Task: estimate the r2SCAN on HSE06 geometries result for Cd(Al) in alpha-Al2O3 (charge 0, spin 1/2, about C1 symmetry, nucleus: O with 3 Al at 1.82 to 1.95 Å and 1 Cd at 2.23 Å, 2.67 Å from the atom with the most spin) (remark: the sign means little, as η is near 1).
Answer: e²qQ/h for ¹⁷O 1.62 MHz

Task: estimate the r2SCAN on HSE06 geometries result for N(O)–V(Y) in cubic Y2O3 (#206) (charge -1, spin 1/2, on the Y site with 6 O at a mean 2.28 Å, about C1 symmetry, nucleus: O with 1 N at 1.38 Å and 2 Y at 2.37 to 2.44 Å, 1.38 Å from the atom with the most spin) (remark: this charge is never the stable one).
Answer: e²qQ/h for ¹⁷O -11.5 MHz and Voronoi spin population of the atom 0.208 electrons

Q: What does r2SCAN on HSE06 geometries give for Ba(Hf)–Ti(Hf) in monoclinic HfO2 (#14) (charge -1, spin 1/2, about C1 symmetry, nucleus: O with 1 O at 2.04 Å and 3 Hf at 2.11 to 2.23 Å, with the most spin) (remark: this charge is never the stable one)?
A: The e²qQ/h for ¹⁷O is -7.78 MHz and the Voronoi spin population of the atom is 0.561 electrons.

Task: estimate the r2SCAN on HSE06 geometries result for Cl(O)–Nb(Zr) in monoclinic ZrO2 (#14) (charge 0, spin 1, on the O site with 3 Zr at a mean 2.09 Å, about C1 symmetry, nucleus: O with 3 Zr at 2.14 to 2.29 Å and 1 Nb at 2.23 Å, 2.23 Å from the atom with the most spin).
Answer: e²qQ/h for ¹⁷O -1.53 MHz and Voronoi spin population of the atom 0.053 electrons

Task: estimate the r2SCAN on HSE06 geometries result for W(Ga) in β-Ga2O3 (#12) (charge +1, spin 1, on the Ga site with 6 O at a mean 2.00 Å, about C1 symmetry, nucleus: O with 2 Ga at 1.84 to 1.95 Å and 1 W at 2.04 Å, 2.04 Å from the atom with the most spin).
Answer: e²qQ/h for ¹⁷O 4.68 MHz and Voronoi spin population of the atom 0.106 electrons